Calculated properties

formula  symmetry  case  method  result
SnSb4Se7  #164  -  r²SCAN+rVV10  ρ_calc 5.923 g/cm3; mean nearest-neighbour (NN) spacing 2.854 Å; lattice parameter a 4.061 Å; unit-cell edge length c 22.74 Å; Sn-site bond length averaged over the 6 nearest neighbours 2.955 Å
Pd2Co3In3  P-62m  -  DFT (r2SCAN)  formation energy from the elements -0.01 eV per atom
Pb2CoTeO6  #148  +1.2% uniaxial strain along [0001]  hybrid DFT (HSE06)  net spin moment 0.30 μ_B/atom
GaAl5As6  #25  +1.2% biaxial strain in the (001) plane  DFT (PBEsol)  elastic strain energy 2.132 meV atom⁻¹; avg. in-plane stress (+ = tension) 1.251 GPa
Zr3NbAl2C2  P3m1  +1% biaxial strain in the (0001) plane  DFT (r2SCAN)  D(E) averaged from about 0.2 eV below to about 0.2 eV above EF 0.363 states/eV per atom; elastic strain energy 2.664 meV atom⁻¹; avg. in-plane stress (+ = tension) 2.699 GPa
CaAuO2  Cmmm  -  DFT (r2SCAN)  bulk modulus B0 115 GPa
CrCo2  #63  -1% biaxial strain in the (001) plane  optB86b-vdW  calculated energy band gap 0.00 eV
Co4Rh  #87  -  LAK  net spin moment 1.73 μ_B/atom